Calculated properties

We ran transition-state theory on HSE06-D3(BJ)//r2SCAN+rVV10 (no better than guessing on published processes) on the initial uptake of AsH3 with no inhibitor on Si0.5Ge0.5(100)-(2×1), with one Cl on each dimer atom versus amorphous SiO2 with 4.1 OH per nm² (precursor at 10 Pa) (remark: r2SCAN+rVV10 missed its lab check on sticking probabilities; first steps on ideal surfaces, not a film's selectivity; one patch of a glass that a learned potential made; the limits are for a further step that takes 1 s or no time; the slab has a lower form; this approach missed its lab check on selectivity) and found that its lower-bound Δlog₁₀(uptake rate) at 400 °C (Cl-terminated SiGe minus SiO2) is 7.3, its lower-bound Δlog₁₀(uptake rate) at 500 °C (Cl-terminated SiGe minus SiO2) is 6.3, its lower-bound Δlog₁₀(uptake rate) at 600 °C (Cl-terminated SiGe minus SiO2) is 5.6, its high end of the range of log10 uptake rate ratios for Cl-capped SiGe over SiO2 at 400 °C is 11.9, its high end of the range of log10 uptake rate ratios for Cl-capped SiGe over SiO2 at 500 °C is 10.3 and its high end of the range of log10 uptake rate ratios for Cl-capped SiGe over SiO2 at 600 °C is 9.1.